slab model of the orthorhombic Pca21 HfO2 (011) surface (free-standing, 8 cation layers), c as the polar axis, biaxial strain of +3%, no adsorbates, positive and negative faces defined by the unrelaxed slab's polarization
functional: r2SCAN on r2SCAN+rVV10 geometries
remark: not checked against measurements
energy of the corresponding bulk at the same strain with respect to unstrained monoclinic (P21/c) bulk: 117.3 meV per cation

a free-standing (111) film of 5 cation layers cut from cubic P-43m ZrO2, at -6% biaxial strain, bare, held to its symmetry
functional: r2SCAN+rVV10
remark: not checked against measurements
energy of the corresponding bulk at the same strain with respect to unstrained monoclinic (P21/c) bulk: 269.9 meV per cation

slab model of the orthorhombic Pca21 Hf0.5Zr0.5O2 (001) surface (free-standing, 6 cation layers), polar axis c, Hf and Zr in alternate planes, at +3% biaxial strain, bare, faces named by its polarization as cut
functional: r2SCAN on r2SCAN+rVV10 geometries
remark: not checked against measurements
energy of the corresponding bulk at the same strain with respect to unstrained monoclinic (P21/c) bulk: 121.7 meV per cation